First-principles data

compound	method	remark	ΔH_r at 298 K [eV]
Mo(s) formation from Mo(CH2CHCHCH2)3(g) and 12 HCOOH(g) with 24 CO(g) and 21 H2(g) as by-products	ωB97M(2) with measured sublimation enthalpies	the same calculation in ωB97M-V missed its lab check	16.52
reaction Pt(MeCp)(CH3)3(g) + SiH3N(CH3)2(g) → PtSi(s) + cyclo[C(CH2)CHCHCHCH](g) + CH3NCH2(g) + 3/2 C2H4(g) + 4 H2(g)	ωB97M-V with measured sublimation enthalpies and rev-vdW-DF2's formation energy of the solid	this method missed its lab check	0.82